First-principles data

tin substituting for gallium near the interface of amorphous HfO₂ on amorphous InGaZnO₄, 1.2 Å into the amorphous InGaZnO4 from interface 1 / TASK (remark: one site in one model; shallow levels aren't counted; includes a wider rearrangement of the stack) / stable charge across the gap of amorphous InGaZnO4: 1 e
interstitial Zn near the a-SiO₂/a-InGaZnO₄ interface in structure model 2, 0.0 Å into the amorphous InGaZnO4 from interface 1, bonded to 4 O at charge +2 / TASK (remark: one site in one model; shallow levels aren't counted; includes a wider rearrangement of the stack; the defect moves or rebonds away from this site) / stable charge across the gap of amorphous InGaZnO4: 2 e
interstitial Na near the interface of amorphous Al2O3 on amorphous InGaZnO4, 1.6 Å into the amorphous InGaZnO4 from interface 1, bonded to 4 O at charge +1 / TASK (remark: one site in one model; shallow levels aren't counted) / stable charge across the gap of amorphous InGaZnO4: 1 e